DFT results

At the r2SCAN+rVV10 level, tetragonal Ba8P5I (space group I-4) shows an average Ba Bader charge of 1.28 e, an average P Bader charge of -1.88 e and an average I Bader charge of -0.84 e.
At the r2SCAN+U+rVV10 level, trigonal KBiMnCl6 (space group P-31c) shows a mean Mn spin moment together with the spin it induces in its surroundings of 5 μB.
At the r2SCAN level, tetragonal ZrGa2Ge (space group I4/mmm) shows a shear modulus of elasticity of 37.9 GPa, an elastic modulus of 101 GPa, a Poisson ratio of 0.34, a calculated density of 7.26 g cm⁻³, a bulk modulus under hydrostatic loading of 99.8 GPa and a Ranganathan–Ostoja-Starzewski anisotropy index of 1.8.
According to r2SCAN, half-Heusler NbCoSb (space group F-43m) has a Curie temp. of 237 K, a mean-field estimate of the ordering temperature of 277 K, a Θ_CW of 277 K and an energy span of the magnon dispersion of 189 meV.
According to r2SCAN, tetragonal SrLaNb2O8 (space group I-4) has an average volume per atom of 14.3 A^3/atom.
According to r2SCAN+U shifted to the HSE06 gap, trigonal LiMnFeF6 (space group P321) has a static refractive index n(0) of 1.57, a high-frequency relative permittivity of 2.47, an optical constant n at 589 nm of 1.62, a double refraction at long wavelengths of 0.006, a refractive-index anisotropy at 589 nm of 0.002 and an Abbe number V_d of 13.
According to r2SCAN, La5Pd2As (space group I4/mcm) has a calculated VBM–CBM gap of 0.00 eV.
At the HSE06 level, tetragonal KNa4CuO2Se (space group P4/mmm) shows a calculated E_g^dir of 2.92 eV and a calculated band gap with SOC of 2.76 eV.